Calculated properties

Sr9Sn3O2 (space group P-3m1) by r2SCAN -> net magnetization 0.00 μB/atom
Ga3AlO6 (space group R-3) by r2SCAN + spin-orbit coupling -> spin-orbit-induced spin splitting in the valence band 0.00 meV, valence-band spin-splitting strength α_v 0.00 eV Å, CB spin splitting 0.00 meV, SOC-induced spin-splitting parameter α (conduction band) 0.00 eV Å
NaTlTcF6 (space group P-31c) by r2SCAN -> formation energy relative to the convex hull 25 meV per atom, cohesive energy (E_coh) 4.17 eV per atom, density ρ 4.45 g/cc, E_form (SOC) -2.517 eV per atom
ErWO4Br (space group P-1) by HSE06 (remark: 4f levels left out) -> computed direct band gap 3.94 eV, computed band-gap energy (incl. SOC) 3.62 eV, computed spin-orbit-corrected direct band-gap energy 3.86 eV
BaSrGe (space group Pnma) by r2SCAN -> average QTAIM charge of Ba 1.12 e, average QTAIM charge of Sr 1.25 e, average QTAIM charge of Ge -2.37 e
KTlPdBr4 (space group Pmmm) by r2SCAN+rVV10 -> centre of gravity of the occupied Pd 4d states with respect to the top of the valence band -1.67 eV, number of electrons in occupied 4p states per Br atom 5.4, centre of gravity of the occupied Br 4p states with respect to the top of the valence band -2.12 eV
Li4PoO5 (space group P-1) by r2SCAN -> hole effective mass along a direction 13° from [110] 2.1 m_0, hole effective mass along a direction 5° from [101] 3.9 m_0, hole effective mass along a direction 31° from [1−10] 11 m_0
BaCu2InS4 (space group I-42m) by r2SCAN -> Ba 5d projected DOS at the Fermi level (states/eV per Ba atom) 0.082, Cu 3d projected DOS at the Fermi level (states/eV per Cu atom) 0.55, In 5s projected DOS at the Fermi level (states/eV per In atom) 0.006, In 5p projected DOS at the Fermi level (states/eV per In atom) 0.047, S 3p projected DOS at the Fermi level (states/eV per S atom) 0.35
ScTi3Sn2C2 (space group P3m1) by r2SCAN -> average imaginary part of the interband relative permittivity (800–2500 nm) 29
C8H6O2N2S4 (space group P-1) by r2SCAN+rVV10 -> principal EFG component V_zz at the O site -14.3 ×10²¹ V/m², asymmetry parameter of the electric field gradient at O 0.09, O quadrupolar coupling constant C_Q (absolute value) 8.83 MHz, O NQR frequency ν_NQR (highest line) 2.64 MHz, principal EFG component V_zz at the N site -6.02 ×10²¹ V/m², asymmetry parameter of the electric field gradient at N 0.12
Ba3Mn2WO9 (space group P-3m1) by r2SCAN+U -> plasma frequency 0.76 eV, √⟨v_F²⟩ 3.45 ×10⁵ m/s, ρλ 318 ×10⁻¹⁶ Ω m², minimum unscreened plasma frequency 0.48 eV, max. plasma freq. 0.86 eV, ρλ product along the best axis 248 ×10⁻¹⁶ Ω m²
Gd5Co2O12 (space group P1), Mössbauer signal from 155Gd nuclei by r2SCAN -> mean isomer shift δ with respect to a source in SmPd3 0.49 mm/s